First-principles data

With r²SCAN+rVV10, we obtain for Cu3TaTeS3 (space group R3m) a shear modulus μ of 29 GPa and a modulus of elasticity of 71 GPa.

Calculations on TiW4 (space group No. 166) with r²SCAN, from the optical spectrum yield a ħω_p (Drude) of 5.30 eV.